With r2SCAN, we obtain for RhCo (R-3m) (+1.6% uniaxial strain along [0001]) a mean density of states in a window of roughly ±0.2 eV centred on E$_{F}$ of 1.025 states/eV per atom, a Fermi-surface average of v$_{F}$ of 4.234 10⁵ m/s, a spin polarization near E$_{F}$ of -62.65 % and a maximum local spin moment of 2.119 μB.
With PET-OMat-S (machine-learned potential), we obtain for niobium tungsten hafnium oxide (Nb$_{2}$WHfO$_{8}$) (C2/m) a bulk modulus K of 210 GPa.
With PBE, we obtain for rubidium lanthanum copper oxide (RbLaCuO$_{3}$) (Imm2) (at 8 GPa) a theoretical energy gap of 0.00 eV.
Calculations on rock-salt ZrN (Fm-3m) with PW91 (remark: doubtful: it includes the strain energy of another functional's geometry) yield a relative energy vs. the P63/mmc polymorph of -51.44 meV/atom.
Calculations on SnGe$_{2}$Sb$_{2}$Te$_{6}$ (R3m) with optB88-vdW yield a volume per atom of 33.3 Å^3/atom.
Calculations on SnGeSi$_{2}$O$_{8}$ (Pmmm) (uniaxially strained by +1% along [010]) with AM05 yield a theoretical lowest direct bandgap of 2.201 eV.
Calculations on KNaH$_{2}$S$_{2}$ (Pm) (-1.5% biaxial strain in (001), no Poisson relaxation) with PBE yield an E$_{strained}$ − E$_{unstrained}$ of 0.644 meV/atom and a ⟨σ$_{∥}$⟩ (tension positive) of -0.336 GPa.
Calculations on HZO (HfZrO$_{4}$) (Pc) (at 10 GPa) with PBEsol (remark: doubtful) yield a longest Hf bond length in the first coordination shell of 2.171 Å.
Calculations on scandium aluminum indium nitride (Sc$_{3}$Al$_{2}$InN$_{6}$) (C2/m) (ε$_{biax}$ = -1.5% in the (001) plane) with PBEsol yield an a-axis lattice constant of 9.669 Å, a cell parameter along the b axis of 4.317 Å, a lattice parameter c of 6.248 Å, a ρ$_{calc}$ of 5.189 g/cm3, an average nearest-neighbor distance of 2.090 Å and a shortest N nearest-neighbour distance of 2.019 Å.
With WC, we obtain for scandium indium nitride (Sc$_{4}$InN$_{5}$) (C2/m) (ε$_{biax}$ = -1.6% in the (001) plane) a theoretical energy gap of 0.61 eV.
Calculations on SiC (P63/mmc) with WC (remark: doubtful: it includes the strain energy of another functional's geometry) yield a relative energy vs. the R3m polymorph of 750.8 meV/atom.
With RPBE, we obtain for ScSi$_{2}$NbO$_{8}$ (I$\bar{4}$m2) (using the LuSi$_{2}$NbO$_{8}$ cell parameters) a CBM effective mass of 2.17 m₀.